Calculated properties

r2SCAN+rVV10 predicts that an O–H⁺ bonded proton at the (010)-plane 180° domain wall in Pca2₁ orthorhombic ZrO2 (with the tetragonal pattern reversed and the polar layers in register, which is locally Pbca, charge +1, defect at (0.25, 0.25, 0.25) of the non-polar parent's cell, 4-fold O site, one defect per 54 Å² of wall, wall moving with oxygen crossing the cation plane) (remark: not checked against measurements) has an intrinsic domain-wall motion barrier (no defect) for the same wall area of 0.656 eV. rev-vdW-DF2 gives the band of the antisymmetric Hf-F stretch of F bonded to two Hf (mixed with the skeletal bend at Hf bonded to five F and O; one mode per cell) on amorphous HfO2 with a surface F coverage of 6.7 nm⁻² (1.2 nm² cell) (remark: not checked against measurements; one small patch, and a learned potential made the glass) an absolute IR intensity A per cell (E-field perpendicular to the surface) of 3.4 km/mol.